Calculated properties

With r2SCAN meta-GGA, we obtain for an O atom (bonded to 2 Ga and 1 Zn; 2.60 Å from the defect) at interstitial H (charge -1; as a hydroxyl; nearest metals Zn at 2.4 Å, Ga at 2.4 Å, Ga at 2.4 Å, Zn at 2.5 Å and Ga at 2.6 Å) in amorphous Ga-Zn oxide (Ga:Zn = 2:1) (remark: such values missed their lab check; a learned potential made the glass; metals trap two of the electrons; includes a lasting rearrangement of the glass) a ¹⁷O quadrupole coupling constant (C_Q) of 4.96 MHz and an electric field gradient asymmetry parameter of 0.26.

With PBEsol on HSE06 geometries, we obtain for N on O's site next to interstitial H in HfO2 (Pca21) (charge -1, spin 1/2, on the O site with 3 Hf at a mean 2.10 Å, about C1 symmetry, nucleus: Hf with 7 O at 2.07 to 2.39 Å, 3.21 Å from the atom with the most spin) (remark: hardly checked against measurements for such a metal; this charge is never the stable one; the electron may be partly the host's own; the orbital term is left out, and may be large; the isotropic part lacks core polarization) a ¹⁷⁷Hf isotropic hyperfine parameter a_iso of 3.02 MHz and an axial part (A∥ − A_iso)/2 of the ¹⁷⁷Hf hyperfine tensor of 5.65 MHz.

With r²SCAN+rVV10, we obtain for perovskite-phase BaTiO3 with Sc occupying 1 of the Ti sites and F occupying 1 of the O sites in 8 formula units (lowest-energy config. found, stress = 0, SG Cm) (remark: not checked against measurements) an O contribution to the valence band maximum of 0.99, a Ti character of the CBM of 0.89 and an O character of the CBM of 0.09.

Calculations on an O atom (bonded to 2 In and 2 Ga; 3.41 Å from the defect) at an O vacancy holding one H (charge -1; as H on metal; the missing O was bonded to 2 In and 1 Ga; nearest metals Ga at 1.9 Å, In at 2.1 Å, In at 2.3 Å, In at 3.2 Å and Ga at 3.3 Å) in amorphous In-Ga mixed oxide with a molar In-to-Ga ratio of 2:1 with LAK on r²SCAN geometries (remark: such values missed their lab check; a learned potential made the glass; metals trap two of the electrons, and in HSE06 such forms are almost never as stable as charge +1) yield a ¹⁷O quadrupole coupling constant (C_Q) of -2.55 MHz.

Calculations on Be_Si in 4H-SiC (4H, q = 0, C1 defect symmetry) with r2SCAN meta-GGA (remark: the ground state's spin is unsure) yield a shortest Be–C bond length at the defect (96-site supercell, single k-point) of 1.781 Å and a net μ_spin of 2 Bohr magnetons.

Calculations on Pt on Si's site next to Sb on Si's site in diamond cubic Si (Fd-3m) (net spin 0 μB at charge +1 and 1 μB at charge 0) with HISS yield a mass-weighted atomic displacement between the relaxed +1 and 0 charge states of 2.04 amu^½ Å and a largest atom displacement on changing charge state, +1/0 of 0.12 Å.

Calculations on the Mg_6 cluster supported on bare rutile TiO2(110) with r²SCAN+rVV10 (remark: depends on the slab's thickness; this method missed its lab check; reactions weren't searched for, so a lower one may exist) yield an energy of the surface-bond-breaking configuration relative to the lowest-energy intact configuration of -0.10 eV.

With DD-RSH-CAM, we obtain for Bi_La in rhombohedral AlLaO3 (R-3c, rhombohedral) (remark: a further charge may be stable) a most positive stable charge state of 0.00 e and a q_min (lowest stable charge state) of -2 e.